Simulation summary

We ran HSE06 hybrid DFT on an As atom occupying a Sn lattice site (site 3 of 8) in triclinic Sn₈Ge₇Si (space group P1, triclinic) (substituted fraction x = 1/16) and found that its DOS within ~0.4 eV of E_F is 0.139 states/eV per atom. When a C atom occupying a N lattice site in cubic Co₈N (space group Fm-3m, cubic) (substituted fraction x = 1/4) is calculated with PBEsol+DMFT, the maximum long-time d-shell magnetic moment in the paramagnetic phase is 1.298 μ_B and the instantaneous d-shell moment (maximum over sites) is 1.784 μ_B.